Simulation summary

the gas-phase dissociative electron attachment e⁻ + SiF2(OEt) → SiF(OEt) + F⁻
functional: PBE0-D3(BJ)//ωB97X-D3(BJ)
remark: not checked against measurements
thermodynamic threshold energy at 0 K: 1.29 eV

V_O near the a-HfO₂/a-In₃GaZn₂O₈ interface, 6.4 Å from interface 1 in a-In₃GaZn₂O₈, coordinated by 1 Ga, 2 In and 1 Zn, E_F at the a-In₃GaZn₂O₈ VBM, chemical potential referenced to O₂ molecules
functional: r²SCAN
remark: one site in one model; not converged with the cell's size; not checked against measurements
E^f (q = +1): 2.57 eV

aqueous complexation reaction [MnCl(H₂O)₅]⁺ + Cl⁻ = [MnCl₂(H₂O)₄]⁰ + H₂O
functional: ωB97M-V/C-PCM//B3LYP-D4 with no outer waters
remark: the same calculation in ωB97M-V/SMD missed its lab check
log stability constant (log₁₀ K) at 25 °C: 5.0

indium gallium zinc oxide InGaZnO₄ (No. 10), oxygen-site fluorine paired with zinc-site lithium, cation-ordered structure, lowest-energy configuration for each charge state
functional: HSE06
remark: the supercell may bias an open shell's anisotropy; not checked against measurements
(+1/0) charge transition level above the VBM at -1.5% hydrostatic volume change: 0.153 eV
(+1/0) charge transition level above the VBM at +1.5% hydrostatic volume change: 0.267 eV
(+1/0) charge transition level above the VBM at +2% biaxial strain in the (001) plane: 0.172 eV
CTL (+1/0) referenced to the valence band edge at -1% strain, uniaxial loading along [100]: 0.214 eV
CTL (+1/0) referenced to the valence band edge at +1% strain, uniaxial loading along [100]: 0.208 eV

amorphous Al2O3 with 7.2 OH per nm², C atom (bonded to H, 2 C and Hf; one of 10 alike) of intact adsorbed HfCp2Cl2, coverage 0.90 per nm²
functional: r2SCAN ΔSCF on r2SCAN+rVV10 geometries
remark: its lab check passed, but had no case like this; one small patch, and a learned potential made the glass; the surface is metastable, as it has a lower form
C 1s core ionization energy (relative to the vacuum level of the surface with no adsorbate, calibrated using one experimental peak): 289.70 eV

wurtzite AlN (P63mc), Ga on Al's site next to interstitial H, charge +1, Cs symmetry
functional: HSE06 at r2SCAN's lattice
remark: the structure may be metastable in r2SCAN
H–N bond length at the defect: 1.007 Å
H···N distance from the defect H atom to the nearest acceptor it points toward: 2.512 Å

(012) twin plane in monoclinic ZrO₂
functional: r²SCAN
remark: not checked against measurements
energy per unit area to cleave the defect-free crystal along the boundary planes: 3.40 J/m²

clean W(110) surface, bis(cyclopentadienyl)dimethylhafnium adsorbed on a full inhibitor layer of bis(dimethylamino)dimethylsilane (bound by SiMe2(NMe2)2 → SiC4H12N* + C2H6N*; 1.3 per nm²), less one molecule per cell,, cell footprint 1.48 nm²
functional: rev-vdW-DF2//r2SCAN+rVV10
remark: not checked against measurements
adsorption energy of the intact molecule, negative when bound: -1.59 eV